DFT results

According to r2SCAN+rVV10, orthorhombic Sc<sub>2</sub>Te in Pnma has a compression modulus of 75 GPa.
At the r2SCAN level, monoclinic VNaO<sub>2</sub>F<sub>2</sub> in P2/c shows a ρ of 3.26 g/cc, an energy relative to the most stable decomposition products of -27 meV/atom and a cohesion energy of 5.02 eV/atom.
At the r2SCAN level, hexagonal Al<sub>2</sub>SrO<sub>4</sub> in P6<sub>3</sub> shows a lattice thermal conductivity along the a axis at 300 K from the Boltzmann transport equation with r2SCAN of 1.40 W m⁻¹ K⁻¹, a b-axis lattice thermal conductivity at 300 K from the Boltzmann transport equation with r2SCAN of 1.40 W m⁻¹ K⁻¹, a c-axis lattice thermal conductivity at 300 K from the Boltzmann transport equation with r2SCAN of 1.99 W m⁻¹ K⁻¹, a phonon mean free path at which the normalized cumulative κ<sub>L</sub> reaches 0.5 (BTE with r2SCAN, T = 300 K) of 2.2 nm, a mean κ<sub>lat</sub> at 300 K with no phonon–isotope scattering (r2SCAN phonon BTE) of 1.61 W m⁻¹ K⁻¹ and a four-phonon scattering fraction for heat-carrying modes at 300 K from the Boltzmann transport equation with r2SCAN of 13.8 %.
According to DD-r2SCANH, Rb2NdAs5O15 in Cc (remark: 4f levels left out) has a theoretical bandgap of 7.3 eV.
According to r2SCAN+rVV10, orthorhombic GaLiS<sub>2</sub> has a modulus of rigidity (G) of 24 GPa and a Young's modulus of 62 GPa.
At the r2SCAN+rVV10 level, the (210) surface of Hg2Zn2TeSe3 in C2 shows a γ<sub>surf</sub> of 0.4 J/m2.
According to Boltzmann equation in the hybrid HSE06+D3, trigonal Ga<sub>2</sub>Mg<sub>2</sub>S<sub>5</sub> in P-3m1 (temperature: 300) has a HSE06-BTE ⟨κ<sub>l</sub>⟩ at 300 K of 11.54 W m⁻¹ K⁻¹, a lowest directional lattice thermal conductivity at 300 K from the Boltzmann transport equation with HSE06 of 2.18 W m⁻¹ K⁻¹, a HSE06 Boltzmann-transport lattice thermal conductivity anisotropy (highest/lowest direction) at 300 K of 7.43, an avg. phonon linewidth/frequency (300 K, BTE, HSE06) of 1.26 % and a fractional contribution of the wave-like channel to κ<sub>ph</sub> at T = 300 K (BTE, HSE06 force constants) of 1.66 %.
According to r2SCAN+rVV10, from the optical spectrum, orthorhombic Ta<sub>4</sub>BTe<sub>8</sub> in Pbam has a Drude plasma frequency of 1.90 eV.
At the r2SCAN level, rhombohedral Fe<sub>3</sub>Zr in R-3m shows an atomic volume of 14 Å3/atom.
According to HSE06 with spin-orbit coupling where it matters, at 300 K, tetragonal GaZn<sub>2</sub>CuTe<sub>4</sub> in I-42m has a m*<sub>DOS</sub>,e (HSE06) of 0.19 mₑ.
According to r2SCAN+rVV10, BiPS4 in Ibca has an E<sub>form</sub> of -0.4 eV/atom.
At the ensemble Monte Carlo (on r2SCAN's valleys corrected by HSE06) level, BiCuOSe in P4/nmm shows a relative decrease in electron velocity between the peak-velocity field and twice that field of 23 %, an electron v<sub>d</sub>,max of 1.36 10⁷ cm/s, an applied field needed to bring electrons to 90% of their highest drift velocity of 54 kV/cm, a longitudinal electron mobility (∥ E, Monte Carlo) of 320 cm² V⁻¹ s⁻¹, an electric field at peak electron drift velocity of 78 kV/cm and a mean electron energy ⟨E⟩ (F = 100 kV/cm) of 0.311 eV.